monoclinic hafnium(IV) oxide, magnesium substituting for hafnium paired with titanium substituting for hafnium (MgHf–TiHf), charge -1, spin 1/2, about C1 symmetry, nucleus: Hf with 7 O at 2.05 to 2.23 Å, 2.23 Å from the atom with the most spin | HSE06 (remark: this charge is never the stable one; the isotropic part lacks core polarization) | ¹⁷⁷Hf isotropic hyperfine parameter a_iso: -17.1 MHz | axial part (A∥ − A_iso)/2 of the ¹⁷⁷Hf hyperfine tensor: -0.57 MHz
wurtzite aluminium nitride, hafnium substituting for aluminum paired with zinc substituting for aluminum (HfAl–ZnAl), charge -1, spin 1/2, about Cs symmetry, nucleus: Hf with 5 N at 2.04 to 2.90 Å, part of the defect and with the most spin | HSE06 (remark: hardly checked against measurements for such a metal; the orbital term is left out, and may be large; the isotropic part lacks core polarization) | ¹⁷⁷Hf isotropic hyperfine parameter a_iso: 92.3 MHz | axial part (A∥ − A_iso)/2 of the ¹⁷⁷Hf hyperfine tensor: 23.7 MHz
hafnium zirconate (space group Pc, #7), fluorine substituting for oxygen paired with lanthanum substituting for zirconium (FO–LaZr), polar orthorhombic phase, Hf and Zr in alternate (001) planes, charge +1, spin 1/2, on the O site with 2 Hf and 1 Zr at a mean 2.11 Å, about C1 symmetry, nucleus: Hf with 7 O at 2.01 to 2.33 Å, 2.09 Å from the atom with the most spin | HSE06 (remark: a lower, rearranged state exists; the isotropic part lacks core polarization) | ¹⁷⁷Hf isotropic hyperfine parameter a_iso: -24.7 MHz | axial part (A∥ − A_iso)/2 of the ¹⁷⁷Hf hyperfine tensor: -1.03 MHz